DFT results

CdSnO2 (space group P4mm) by rVV10 -> lattice parameter along the a axis 4.176 Å, lattice parameter c 12.51 Å, crystal density 6.007 g cm⁻³, mean distance to the closest neighbouring atom 2.265 Å
NbTaPdTe6, two-dimensional structure by LDA -> workfunction 4.79 eV